Calculated properties

Task: estimate the transition-state theory on rev-vdW-DF2//r2SCAN+rVV10 result for the reaction O-H* + Ru(tmm)(CO)3 → O-Ru(CO)3(tmm·H)* (Ru(tmm)(CO)3 = tricarbonyl(trimethylenemethane)ruthenium) at a full inhibitor layer of butanethiol (bound by BuSH + OH* → C4H9S* + H2O; 3.1 per nm²) on amorphous Ta2O5 with 4.7 OH per nm² (1.27 nm² cell, gas at 10 Pa) (remark: not checked against measurements; one patch of a glass that a learned potential made; the product can fall back, so it assumes a further step that takes 1 s; the slab has a lower form; with estimated vibrations).
Answer: common logarithm of the net per-site reaction rate in s⁻¹ at 150 °C, competition from other reactions ignored -13.9, common logarithm of the net per-site reaction rate in s⁻¹ at 250 °C, competition from other reactions ignored -12.1 and common logarithm of the net per-site reaction rate in s⁻¹ at 350 °C, competition from other reactions ignored -12.4

Q: What does transition-state theory on rev-vdW-DF2//r2SCAN+rVV10 give for the reaction [C6H4N3]* + MoCl5 → Cl* + [C6H4N3]MoCl4 at a full inhibitor layer of benzotriazole (bound by benzotriazole + OH* → C6H4N3* + H2O; 3.6 per nm²), less one molecule per cell, on amorphous Al₂O₃ with 7.2 OH per 100 Å² of surface (1.11 nm² cell, gas at 10 Pa) (remark: not checked against measurements; from a constrained structure, not a true saddle; one patch of a glass that a learned potential made; the slab has a lower form; the true top may be higher; with estimated vibrations)?
A: The common logarithm of the net per-site reaction rate in s⁻¹ at 250 °C, competition from other reactions ignored is -4.3, the common logarithm of the net per-site reaction rate in s⁻¹ at 400 °C, competition from other reactions ignored is -3.8 and the common logarithm of the net per-site reaction rate in s⁻¹ at 550 °C, competition from other reactions ignored is -3.4.

Q: What does transition-state theory on optB88-vdW//r2SCAN+rVV10 give for the reaction Mo(cht)(CO)3 → Mo(cht)(CO)2* + CO* (Mo(cht)(CO)3 = tricarbonyl(cycloheptatriene)molybdenum) at a full inhibitor layer of butylphosphonic acid (bound by BuPO3H2 → PC4H10O3* + ½ H2; 5.6 per nm²) on bare (100) face of TiN (1.78 nm² cell, gas at 10 Pa) (remark: not checked against measurements; a surface atom is drawn up, over an unknown barrier; from a constrained structure, not a true saddle; its electronic state is in doubt; the final products' energy is unknown; with estimated vibrations)?
A: The common logarithm of the net per-site reaction rate in s⁻¹ at 150 °C, competition from other reactions ignored is -105.0, the common logarithm of the net per-site reaction rate in s⁻¹ at 250 °C, competition from other reactions ignored is -85.5 and the common logarithm of the net per-site reaction rate in s⁻¹ at 350 °C, competition from other reactions ignored is -72.3.

Task: estimate the transition-state theory on HSE06-D3(BJ)//r2SCAN+rVV10 result for the reaction O-H* + SiH2(NEt2)2 → O-SiH(NEt2)2* + H2 (SiH2(NEt2)2 = bis(diethylamino)silane) on methyl-terminated amorphous SiO₂ with residual OH (2.8 Si-CH₃ and 1.4 OH per nm²), a model of SiOCH (1.45 nm² cell, gas at 10 Pa) (remark: r2SCAN+rVV10 missed its lab check on sticking probabilities; one patch of a glass that a learned potential made; the slab may have a lower form; with estimated vibrations).
Answer: common logarithm of the net per-site reaction rate in s⁻¹ at 150 °C, competition from other reactions ignored -9.5, common logarithm of the net per-site reaction rate in s⁻¹ at 250 °C, competition from other reactions ignored -8.3, common logarithm of the net per-site reaction rate in s⁻¹ at 350 °C, competition from other reactions ignored -7.6 and common logarithm of the net per-site reaction rate in s⁻¹ at 450 °C, competition from other reactions ignored -7.0

Task: estimate the transition-state theory on optB88-vdW//r2SCAN+rVV10 result for the reaction MoCl5 → MoCl4* + Cl* at a full inhibitor layer of butyl(dimethylamino)dimethylsilane (bound by SiMe2(nBu)(NMe2) → SiC8H20N* + ½ H2; 2.0 per nm²), less one molecule per cell, on W(110) (clean surface) (1.48 nm² cell, gas at 10 Pa) (remark: not checked against measurements; from a constrained structure, not a true saddle; its electronic state is in doubt; other bonds change too; the product can fall back, so it assumes a further step that takes 1 s; with estimated vibrations).
Answer: common logarithm of the net per-site reaction rate in s⁻¹ at 250 °C, competition from other reactions ignored 0.6, common logarithm of the net per-site reaction rate in s⁻¹ at 400 °C, competition from other reactions ignored 0.6 and common logarithm of the net per-site reaction rate in s⁻¹ at 550 °C, competition from other reactions ignored 0.7

Q: What does transition-state theory on rev-vdW-DF2//r2SCAN+rVV10 give for the reaction [C2H3O2]* + Ru(C6H6)(chd) → [C2H3O2]Ru(C6H6)* + chd (Ru(C6H6)(chd) = (benzene)(1,3-cyclohexadiene)ruthenium) at a full inhibitor layer of acetic acid (bound by AcOH → C2H3O2* + ½ H2; 7.6 per nm²), less one molecule per cell, on Ru(0001) (clean surface) (1.57 nm² cell, gas at 10 Pa) (remark: not checked against measurements; from a constrained structure, not a true saddle; with estimated vibrations)?
A: The common logarithm of the net per-site reaction rate in s⁻¹ at 150 °C, competition from other reactions ignored is -30.1, the common logarithm of the net per-site reaction rate in s⁻¹ at 250 °C, competition from other reactions ignored is -24.5 and the common logarithm of the net per-site reaction rate in s⁻¹ at 350 °C, competition from other reactions ignored is -20.7.

Task: estimate the transition-state theory on rev-vdW-DF2//r2SCAN+rVV10 result for the reaction [C5H6N]* + Ru(tmm)(CO)3 → [C5H6N]Ru(tmm)(CO)2* + CO (Ru(tmm)(CO)3 = tricarbonyl(trimethylenemethane)ruthenium) at a full inhibitor layer of pyridine (bound by pyridine + H* → C5H6N*; 1.4 per nm²), less one molecule per cell, on amorphous TiO₂ with 4.1 OH per 100 Å² of surface (1.46 nm² cell, gas at 10 Pa) (remark: not checked against measurements; a product has no bond to the surface, and might desorb; an unconfirmed saddle; one patch of a glass that a learned potential made; with estimated vibrations).
Answer: common logarithm of the net per-site reaction rate in s⁻¹ at 150 °C, competition from other reactions ignored -19.3, common logarithm of the net per-site reaction rate in s⁻¹ at 250 °C, competition from other reactions ignored -15.8 and common logarithm of the net per-site reaction rate in s⁻¹ at 350 °C, competition from other reactions ignored -13.4

Q: What does transition-state theory on rev-vdW-DF2//r2SCAN+rVV10 give for the reaction Si-H* + PH2(tBu) → Si-PH(tBu)* + H2 (PH2(tBu) = (tert-butyl)phosphine) on Si(100)-(2×1):H with one H per dimer atom (1.18 nm² cell, gas at 10 Pa) (remark: this method missed its lab check on sticking probabilities; with estimated vibrations)?
A: The common logarithm of the net per-site reaction rate in s⁻¹ at 150 °C, competition from other reactions ignored is -17.6, the common logarithm of the net per-site reaction rate in s⁻¹ at 250 °C, competition from other reactions ignored is -14.2, the common logarithm of the net per-site reaction rate in s⁻¹ at 350 °C, competition from other reactions ignored is -11.9 and the common logarithm of the net per-site reaction rate in s⁻¹ at 450 °C, competition from other reactions ignored is -10.2.

Task: estimate the transition-state theory on optB88-vdW//r2SCAN+rVV10 result for the reaction AlMe2(OiPr) → AlMe(OiPr)* + Me* (AlMe2(OiPr) = isopropoxodimethylaluminium) at a full inhibitor layer of butanethiol (bound by BuSH → C4H9S* + ½ H2; 6.1 per nm²) on Cu(111) (clean surface) (1.48 nm² cell, gas at 10 Pa) (remark: not checked against measurements; from a constrained structure, not a true saddle; the final products' energy is unknown; the inhibitors move aside, over an unknown barrier; with estimated vibrations).
Answer: common logarithm of the net per-site reaction rate in s⁻¹ at 150 °C, competition from other reactions ignored -53.3, common logarithm of the net per-site reaction rate in s⁻¹ at 250 °C, competition from other reactions ignored -43.4 and common logarithm of the net per-site reaction rate in s⁻¹ at 350 °C, competition from other reactions ignored -36.7

Q: What does transition-state theory on rev-vdW-DF2//r2SCAN+rVV10 give for the reaction ZrCl4 → ZrCl3* + Cl* on amorphous HfO₂ with 6.7 OH per 100 Å² of surface (1.19 nm² cell, gas at 10 Pa) (remark: this method missed its lab check on sticking probabilities; includes a surface proton's move; one patch of a glass that a learned potential made; the product can fall back, so it assumes a further step that takes 1 s)?
A: The common logarithm of the net per-site reaction rate in s⁻¹ at 150 °C, competition from other reactions ignored is -3.6, the common logarithm of the net per-site reaction rate in s⁻¹ at 250 °C, competition from other reactions ignored is -2.8, the common logarithm of the net per-site reaction rate in s⁻¹ at 350 °C, competition from other reactions ignored is -2.2 and the common logarithm of the net per-site reaction rate in s⁻¹ at 450 °C, competition from other reactions ignored is -2.0.

Task: estimate the transition-state theory on optB88-vdW//r2SCAN+rVV10 result for the reaction N-H* + MoCl5 → N-MoCl4* + HCl at a full inhibitor layer of benzoic acid (bound by PhCOOH + NH2* → C7H5O2* + NH3; 4.3 per nm²), less one molecule per cell, on a-Si₃N₄ with 4.3 NH₂/nm² and 4.3 NH/nm² (1.16 nm² cell, gas at 10 Pa) (remark: not checked against measurements; its edge-sharing tetrahedra may be unusually reactive; one patch of a glass that a learned potential made; the slab has a lower form; with estimated vibrations).
Answer: common logarithm of the net per-site reaction rate in s⁻¹ at 250 °C, competition from other reactions ignored -14.3, common logarithm of the net per-site reaction rate in s⁻¹ at 400 °C, competition from other reactions ignored -11.6 and common logarithm of the net per-site reaction rate in s⁻¹ at 550 °C, competition from other reactions ignored -9.8

Q: What does transition-state theory on HSE06-D3(BJ)//r2SCAN+rVV10 give for the reaction [C4H10O3P]* + Ru(tmm)(CO)3 → [C4H10O3P]Ru(tmm)(CO)2* + CO (Ru(tmm)(CO)3 = tricarbonyl(trimethylenemethane)ruthenium) at a full inhibitor layer of butylphosphonic acid (bound by BuPO3H2 + OH* → PC4H10O3* + H2O; 5.6 per nm²), less one molecule per cell, on Cu₂O(100) with 5.6 bridging OH per 100 Å² (model for the native oxide on copper) (1.43 nm² cell, gas at 10 Pa) (remark: not checked against measurements; from a constrained structure, not a true saddle; other bonds change too; the final products' energy is unknown; the reference layer relaxed to a lower form; with estimated vibrations)?
A: The common logarithm of the net per-site reaction rate in s⁻¹ at 150 °C, competition from other reactions ignored is -52.4, the common logarithm of the net per-site reaction rate in s⁻¹ at 250 °C, competition from other reactions ignored is -42.6 and the common logarithm of the net per-site reaction rate in s⁻¹ at 350 °C, competition from other reactions ignored is -36.0.